a dangling bond of C3≡Si• type near the SiO₂/4H-SiC(112̄0) interface (0.8 Å from interface 1, 4H-SiC side) was studied in TASK (remark: one site in one model; the same calculation in HSE06 failed its lab check), where its effective correlation energy U (charge 0) equals 1.46 eV.